crystal; space group; system; lab value; method; remark; E_form [eV atom⁻¹]
LaPbAlSnO6; F-43m; -; -; LDA; -; -2.63
W6ZnSiSe6; P-6; -; -; WC; -; -0.03
SnBiInTe4; -; sheet; -; MACE-MPA-0 (machine-learned potential); -; -0.28
ilmenite-type LiNbO3; R-3; -; LiNbO3 (R3c): formation enthalpy -1338 kJ/mol; MACE-MPA-0 (machine-learned potential); -; -2.63
TiCr2O6; P42/mnm; -; -; PBE+U; -; -2.48
GaAlNSb; Pmm2; -; -; PBEsol; -; -0.18
Pb2SiN4; Cc; -; -; SevenNet-0 (machine-learned potential); -; 0.44
ordered Sc0.8Al0.2N; R-3m; -; -; PBE; -; -1.73
Sc4InGaN6; Pm; -; -; PET-OMAD-S (machine-learned potential); -; -1.36
ordered In0.5Ga0.5Se0.75Te0.25; Fmm2; -; -; PET-OMat-S (machine-learned potential); -; -0.45
ZrTaC; R3m; -; -; RPBE; -; -0.60
LiNbO3-type GaFeO3; -; -; -; r2SCAN; not the ground state; -1.83
B2AsSb; P-4m2; -; -; MACE-MPA-0 (machine-learned potential); -; 0.24
CaCoV2O7; P2_1; -; -; PBE+U; -; -2.36
Mg5CdO6; Cm; -; -; MACE-MPA-0 (machine-learned potential); -; -2.47
TbGdFe8B2; P6/mmm; -; -; PBE+U; -; -0.21